{"formula": "Al2Ge2O7", "sg": "C2/c", "xc": "r2SCAN meta-GGA", "minimum interatomic distance [Å]": 1.708}
{"formula": "NbPtSi", "sg": "Pnma", "case": "Co substituting for Pt, 1 in 8", "xc": "r2SCAN meta-GGA", "density of states within about 0.4 eV of the Fermi energy [states/eV per atom]": 0.525}
{"formula": "CrPt7", "sg": "Fm-3m", "case": "Cr-site Fe (Fe_Cr), 1 in 4", "xc": "r2SCAN meta-GGA", "density of states within about 0.4 eV of the Fermi energy [states/eV per atom]": 1.216, "spin polarization around the Fermi energy [%]": 12.85, "total spin magnetic moment of the cell [Bohr magnetons]": 19.57, "largest atomic spin magnetic moment [Bohr magnetons]": 3.686}
{"formula": "ScMoCr4", "sg": "F-43m", "case": "Cr-site Co (Co_Cr), 6.25% Co", "xc": "HSE06 hybrid DFT", "density of states within about 0.4 eV of the Fermi energy [states/eV per atom]": 0.535}
{"formula": "Sc6PtSe5", "sg": "C2/m", "case": "(010) surface, 5.7 Å film", "xc": "r2SCAN meta-GGA", "E_vac − E_VBM [eV]": 3.22}
{"formula": "(001)-oriented RbInPo surface", "sg": "Cmcm", "case": "11.0 Å film", "xc": "HSEsol", "computed direct gap Eg,dir [eV]": 1.113}
{"formula": "Zr2IrZn", "sg": "P21/m", "case": "(001) surface, 12.2 Å film", "xc": "SG4", "density of states within about 0.2 eV of the Fermi energy [states/eV per atom]": 0.786}
{"formula": "(010)-oriented Ba2CN2Br2 surface", "sg": "C2/m", "case": "4.6 Å film", "xc": "r2SCAN+SOC", "surface energy σ [J/m^2]": 0.33}
{"formula": "(110)-oriented Ta2Mo surface", "sg": "I4/mmm", "case": "4.5 Å film", "xc": "DFT (PBEsol)", "work function φ [eV]": 4.63}
{"formula": "γ-MoC", "xc": "HISS", "density of states within about 0.4 eV of the Fermi energy [states/eV per atom]": 0.147}
{"formula": "Ge3Si11C2", "sg": "P1", "case": "C-site N (N_C) (next to 4 Si), 1 in 4", "xc": "DFT-LDA", "density of states within about 0.4 eV of the Fermi energy [states/eV per atom]": 0.148}
{"formula": "(100)-oriented Cr2MnZnF8 surface", "sg": "C2/m", "case": "10.2 Å film", "xc": "HISS", "remark": "not the ground state", "largest atomic spin magnetic moment [Bohr magnetons]": 4.425}
{"formula": "(001)-oriented K2PuCl6 surface", "sg": "C2/m", "case": "12.0 Å film", "xc": "DFT (PBEsol)", "largest atomic spin magnetic moment [Bohr magnetons]": 3.935}
{"formula": "Pb2SnS2Se", "sg": "P-3m1", "xc": "DFT (PBEsol)", "average volume per atom [Å³/atom]": 25.9}
{"formula": "TiAl2", "sg": "I41/amd", "case": "Al-site Cr (Cr_Al) (next to 8 Al and 4 Ti), 1 in 16", "xc": "r2SCAN meta-GGA", "density of states within about 0.4 eV of the Fermi energy [states/eV per atom]": 0.482}
{"formula": "Cr3WMo2C6", "sg": "P3m1", "xc": "PET-OMat-S (machine-learned potential)", "bulk modulus B0 [GPa]": 349}
{"formula": "Sr3Sn2O7", "sg": "Cmcm", "case": "Sn-site Cu (Cu_Sn), 1 in 4", "xc": "r2SCAN-L", "remark": "doubtful: the cell's symmetry or starting geometry may have kept it from a lower structure", "computed largest spacing between adjacent energy levels near the Fermi level [eV]": 1.775, "computed HOMO-LUMO energy gap ΔEHL [eV]": 0.000}
{"formula": "Nb2MoReS8", "sg": "Imm2", "case": "S-site Se (Se_S) (site 3 of 4), 1 in 16", "xc": "HSE06+D3(BJ)", "remark": "doubtful: the average over energy may be far from the value at the Fermi level itself, and can even change the other way", "density of states within about 0.4 eV of the Fermi energy [states/eV per atom]": 0.309}
{"formula": "(100)-oriented Ti5WZn2 surface", "sg": "I4/mmm", "case": "11.3 Å film", "xc": "DFT (PBEsol)", "work function φ [eV]": 4.41}
{"formula": "Ca4PbTe5", "sg": "I4/mmm", "case": "(001) surface, 15.8 Å film", "xc": "HSE06 hybrid DFT", "E_vac − E_VBM [eV]": 4.60}
{"formula": "(001)-oriented rock-salt NaCl surface", "sg": "Fm-3m", "case": "11.2 Å film", "xc": "PBEsol+D3(BJ)", "electron affinity (EA) [eV]": 1.57, "measured": "NaCl (Fm-3m): electron affinity = 0.5 eV (single crystal, from Ag vacuum threshold minus Ag contact barrier, internal photoemission threshold)"}
{"formula": "Mg4PdZn2", "case": "(0001) film, about 7 Å thick (on the ordered crystal's own axes)", "xc": "r2SCAN meta-GGA", "remark": "doubtful", "work function φ [eV]": 3.38}
{"formula": "(100)-oriented MnRh2Sb surface", "sg": "I4/mmm", "case": "8.2 Å film", "xc": "DFT (PBEsol)", "magnetic moment per atom [μB/atom]": 1.06}
{"formula": "Sb2Se2Te", "sg": "R3m", "case": "Zr substituting for Sb (next to 6 Se), 1 in 14", "xc": "r2SCAN+rVV10", "substitution energy E_sub [eV]": -2.90}
{"formula": "hcp Ba", "sg": "P63/mmc", "case": "(10-10) surface, 15.0 Å film", "xc": "optB88-vdW", "computed bandgap [eV]": 0.00, "measured": "bulk Ba (phase not stated): band gap = 0 eV (metallic, no gap)"}
{"formula": "MgScGa", "sg": "P31m", "case": "Ga-site Sn (Sn_Ga) (next to 6 Mg and 3 Sc), 1 in 9", "xc": "DFT (PBEsol)", "substitution energy E_sub [eV]": 0.26}
{"formula": "V5S8", "sg": "C2/m", "case": "vanadium-site Lu (Lu_V) (site 3 of 3), 1 in 10", "xc": "r2SCAN+rVV10", "remark": "doubtful: it includes the strain energy of another functional's geometry", "substitution energy E_sub [eV]": -2.04}
{"formula": "Fe2Co4Pd3Pt3", "sg": "Cm", "xc": "DFT (PBEsol)", "density of states within about 0.4 eV of the Fermi energy [states/eV per atom]": 1.103, "spin polarization around the Fermi energy [%]": -52.05, "largest atomic spin magnetic moment [Bohr magnetons]": 2.830, "enthalpy of mixing ΔH_mix from the P3m1 end members FeCo2Pd3 and FeCo2Pt3 [meV atom⁻¹]": -8.019}
{"formula": "Sc5MoN6", "sg": "C2/m", "xc": "r2SCAN meta-GGA", "density of states within about 0.4 eV of the Fermi energy [states/eV per atom]": 0.379}
{"formula": "(100)-oriented MgCoGe surface", "sg": "P4/nmm", "case": "17.3 Å film", "xc": "r2SCAN meta-GGA", "mean nearest-neighbor separation [Å]": 2.453, "height difference between the highest and lowest nuclei in the film [Å]": 15.82, "minimum interatomic distance [Å]": 2.285}
{"formula": "Sn8Bi2As3P", "sg": "Pm", "xc": "r2SCAN meta-GGA", "E_f [eV per atom]": 0.05}
{"formula": "Pt2AgSe4", "sg": "I41/amd", "case": "Sb substituting for Pt, 1 in 8", "xc": "PET-OMat-S (machine-learned potential)", "substitution energy E_sub [eV]": 0.72}